With optB86b-vdW+U, we obtain for CGdSn (P4/nmm, no. 129) an electronic density of states near the Fermi level (within about 0.2 eV) of 0.626 states/eV per atom and a maximum site-projected spin moment of 6.851 μ_B.
Calculations on Ti2Pt2Au2InAl (P-4m2) with DFT (LDA) yield an electronic density of states near the Fermi level (within about 0.2 eV) of 0.593 states/eV per atom.
With WC, we obtain for MoP (P-6m2) an electronic density of states near the Fermi level (within about 0.2 eV) of 0.407 states/eV per atom and an average v$_F$ of 6.009 10⁵ m/s.
Calculations on Heusler Co2MnSb (Fm-3m) with DFT-HSE06 yield an electronic density of states near the Fermi level (within about 0.2 eV) of 0.202 states/eV per atom, a spin polarization ratio near the Fermi energy of 44.24 % and a maximum site-projected spin moment of 3.870 μ_B.